hybrid DFT (HSE06) gives a neutral phosphorus vacancy (V_P) (next to 3 Ca and 6 Li) in LiCaP (lithium calcium phosphide) in P31m, trigonal (supercell of 27 atoms) a calculated energy of the lowest unoccupied state relative to the highest occupied state of 0.000 eV.

AM05 predicts that a neutral barium vacancy (V_Ba) in BaPbSO₆ in F4̄3m, cubic (36-atom supercell, elemental reference states) (remark: doubtful: it includes the strain energy of another functional's geometry) has a formation energy E_f of 6.75 eV.

PBEsol+D3(BJ) gives a sheet of In2SeS in P3m1 (3 layers) (remark: doubtful) a valence band maximum below the vacuum level of 5.94 eV.

PET-OMat-S (machine-learned potential) gives ordered KI₀.₇₅Cl₀.₂₅ in Im3̄m, cubic a Poisson's ratio (Voigt–Reuss–Hill average) of 0.313, a polycrystalline longitudinal elastic wave velocity vl of 2.584 km/s, a transverse acoustic velocity vT in polycrystalline form of 1.347 km/s and a ΘD (elastic) of 133.1 K.